Computed values

According to the study of adsorption in HSE06 (starting from r2SCAN's structures), a (10-14)-oriented calcite-type CrBO3 surface (slab: large) has an adsorption energy E_ads of NH3 calculated with the HSE06 hybrid functional of -1.57 eV.
At the the study of adsorption in HSE06 (starting from r2SCAN+rVV10's structures) level, a (010)-oriented Pt2SiP2Se surface (Pca2_1) (slab: large) shows an adsorption energy E_ads of NH3 calculated with the HSE06 hybrid functional of -1.13 eV.